Simulation summary

r2SCAN+D3(BJ) gives a 2D sheet of KOsOCl4 (C2/m) (1L) a work function φ of 6.95 eV.

vdW-DF2 gives the (110) surface of Ti3PdNi2 (P4/mmm) (7.9 Å film) a work function φ of 3.71 eV.

HSEsol predicts that a (11-20)-oriented BaIr surface (R-3m) (8.7-Å-thick slab) (remark: doubtful) has a work function φ of 2.52 eV.

mBEEF gives a (110)-oriented V3Ru surface (Fm-3m) (10.4-Å-thick slab) a work function φ of 4.64 eV.

DFT-HSE06 gives the (100) surface of MnPtCu2 (I4/mmm) (3.7 Å film) a work function φ of 4.15 eV.

DFT-HSE06 predicts that a (0001)-oriented Ni2Se3 surface (R-3c) (10.4-Å-thick slab) has a work function φ of 5.12 eV.

r2SCAN+D3(BJ)-ATM gives the (11-20) surface of YScCu2Ga2 (P-3m1) (4.2 Å film) a work function φ of 3.93 eV.

vdW-DF-C09 gives the (100) surface of LaIrAl3 (I4mm) (4.3 Å film) a work function φ of 2.78 eV.

HSE12s predicts that a (0001)-oriented RhZn2Ga surface (P63/mmc) (4.0-Å-thick slab) (remark: doubtful) has a work function φ of 3.88 eV.

DFT-HSE06 predicts that the (110) surface of Ti2Nb3N5 (I4/mmm) (4.3 Å film) has a work function φ of 2.55 eV.

DFT-PBEsol predicts that a (001)-oriented CePtZn surface (Pnma) (7.9-Å-thick slab) has a work function φ of 3.19 eV.

HISS gives a (110)-oriented Y2NiZn surface (P4/mmm) (9.7-Å-thick slab) a work function φ of 3.26 eV.

DFT-HSE06 gives a (001)-oriented Cr4AlTe8 surface (F-43m) (5.5-Å-thick slab) (remark: doubtful: this k-mesh is coarse for a metal) a work function φ of 5.29 eV.

DFT-r2SCAN predicts that a (110)-oriented ScTe surface (P4/nmm) (14.1-Å-thick slab) has a work function φ of 3.47 eV.

DFT-PBEsol gives a (110)-oriented Mn5Fe2Ni3 surface (Cmmm) (6.9-Å-thick slab) (remark: doubtful) a work function φ of 4.32 eV.

r2SCAN+D3(BJ)-ATM predicts that a (100)-oriented Ca2ScCu9 surface (C2/m) (12.2-Å-thick slab) has a work function φ of 3.24 eV.

optPBE-vdW predicts that a (010)-oriented Nb3Ru surface (Immm) (9.0-Å-thick slab) has a work function φ of 4.59 eV.

DFT-PBEsol gives a (10-10)-oriented HfMoAs surface (P-62m) (18.3-Å-thick slab) a work function φ of 4.06 eV.

vdW-DF2 predicts that a (110)-oriented Mg4AgGa5 surface (P4/mmm) (8.4-Å-thick slab) has a work function φ of 4.17 eV.

BEEF-vdW predicts that a (110)-oriented Pt4NiAg surface (P4/mmm) (7.8-Å-thick slab) has a work function φ of 5.48 eV.

DFT-PBEsol gives a (100)-oriented film of AuIn8Bi2 (~8 Å thick, indexed on the ordered crystal's axes, outermost In replaced by Ag) a work function φ of 4.10 eV.

r2SCAN+D3(BJ)-ATM gives a (010)-oriented TaVWSi6 surface (Fmm2) (15.8-Å-thick slab) a work function φ of 4.30 eV.

HSE12 predicts that a (110)-oriented HfAu5Zn4 surface (P4/mmm) (8.8-Å-thick slab) has a work function φ of 4.52 eV.

BEEF-vdW gives a (100)-oriented SrMg2InSn surface (I4mm) (7.0-Å-thick slab) a work function φ of 3.71 eV.